## Ba2Ag2PAs (space group P-6m2)
MS2 results
remark: doubtful: it includes the strain energy of another functional's geometry
formation energy from the elements: -0.76 eV per atom

## Al2GaIn3Sb6 (space group P-4m2, tetragonal), -2% biaxial strain in the (001) plane
DFT-PBEsol results
remark: doubtful
energy relative to the unstrained structure: 5.737 meV atom⁻¹

## InGaN2 (space group P-4m2), -1% biaxial strain in the (001) plane
GFN1-xTB (tight binding) results
remark: without LO-TO splitting
top zone-centre optical mode: 444 cm-1

## Al2YLaO6 (space group R32, rhombohedral), +1.6% biaxial strain in the (0001) plane
MACE-MPA-0 (machine-learned potential) results
volume: 11.1 A^3/atom

## Al2GaInO6 (space group R3, rhombohedral), -2.4% biaxial strain in the (0001) plane
DFT-PBEsol results
volume: 9.4 A^3/atom

## Ga4Se3S (space group P3m1, trigonal)
PET-OMAD-S+D3(BJ) (machine-learned potential) results
formation energy from the elements: -0.56 eV per atom

## Mo5B6 (space group Cmmm, orthorhombic)
LDA (VWN) results
near-Fermi-level density of states (DOS, window half-width ≈ 0.4 eV): 0.399 states/eV per atom

## marcasite FeS2 (space group Pnnm)
DFT-PBE results
conduction-band effective mass: 1.48 m_0

## WC-type NbN (space group P-6m2, hexagonal), +1% biaxial strain in the (0001) plane
optB88-vdW results
near-Fermi-level density of states (DOS, window half-width ≈ 0.2 eV): 0.126 states/eV per atom
energy relative to the unstrained structure: 5.015 meV atom⁻¹
half-trace of the in-plane stress tensor (compression negative): 7.103 GPa

## Cr2MgO4 (space group I41/amd, tetragonal)
hybrid DFT (HSE06) results
magnetic moment: 0.00 μB per atom

## MgHgSeTe (space group R3m, rhombohedral)
rSCAN results
volume: 31.1 A^3/atom

## cubic spinel In2ZnO4, -2% uniaxial strain along [110]
DFT-PBEsol results
remark: doubtful
directionally averaged hole effective mass (harmonic mean): 1.536 m_0